DFT results

formula  case  theory  remark  result
unsupported 8-cation-layer HfO2 (100) slab cleaved from the tetragonal P42/nmc phase  indexed on a 3.6 × 3.6 × 5.2 Å cell, with 1 H2O taken up on each face per 37 Å² cell  r2SCAN+rVV10  not checked against measurements; it may have no barrier to the lower form; sensitive to the arrangement of H; only metastable  mean bond length of O bound to 3 cations (at the face with the higher vacuum level) 2.08 Å; mean Bader charge of O bound to 3 cations (at the face with the higher vacuum level) -1.31 e; mean bond length of OH bound to 1 cation (at the face with the higher vacuum level) 1.95 Å; mean Bader charge of OH bound to 1 cation (at the face with the higher vacuum level) -0.63 e
isolated slab with 8 metal-atom layers built from bulk P21/c Hf0.5Zr0.5O2 in the (110) orientation  Hf and Zr in alternate planes, with 5 H2O taken up on each face per 38 Å² cell  r2SCAN+rVV10  not checked against measurements; some molecules are loosely bound and turn easily; sensitive to the arrangement of H  mean bond length of O bound to 3 cations (at the face with the lower vacuum level) 2.08 Å; mean Bader charge of O bound to 3 cations (at the face with the lower vacuum level) -1.30 e; mean bond length of OH bound to 1 cation (at the face with the lower vacuum level) 2.12 Å; mean Bader charge of OH bound to 1 cation (at the face with the lower vacuum level) -0.69 e; mean bond length of OH bound to 2 cations (at the face with the lower vacuum level) 2.18 Å; mean Bader charge of OH bound to 2 cations (at the face with the lower vacuum level) -0.70 e
isolated slab with 8 metal-atom layers built from bulk P21/c ZrO2 in the (011) orientation  with 5 H2O taken up on each face per 38 Å² cell  r2SCAN+rVV10  not checked against measurements  mean bond length of O bound to 3 cations (at the surface) 2.10 Å; mean Bader charge of O bound to 3 cations (at the surface) -1.31 e; mean bond length of OH bound to 1 cation (at the surface) 2.12 Å; mean Bader charge of OH bound to 1 cation (at the surface) -0.69 e; mean bond length of OH bound to 2 cations (at the surface) 2.15 Å; mean Bader charge of OH bound to 2 cations (at the surface) -0.68 e